Computed values

* m-ZrO2, Be incorporated on the Zr sublattice (Be_Zr), charge -1, spin 1/2, about C1 symmetry, nucleus: Zr with 7 O at 2.04 to 2.27 Å, 2.27 Å from the atom with the most spin: r2SCAN on HSE06 geometries (remark: this charge is never the stable one; the isotropic part is numerically unsure by about 3 MHz; the isotropic part lacks core polarization; in a test radical the isotropic part was over 25% off the all-electron value) isotropic component of the ⁹¹Zr hyperfine tensor 6.14 MHz